DFT results

At the PBEsol ΔSCF on r2SCAN+rVV10 geometries level, a surface Pt atom (bonded to 9 Pt, and to Cl of the adsorbate; level with the adsorbate-free surface's top heavy atom; one of 6 alike) beside reacted Cl2 (split into 2 × Cl (on Pt)) on pristine Pt(111) (adsorbed at an areal density of 0.94/nm²) (remark: other products may be lower) shows a BE(Pt 4f7/2) relative to the Fermi edge with single-line experimental calibration of 70.93 eV and a Pt 4f7/2 binding energy shift relative to the substrate peak of -0.13 eV.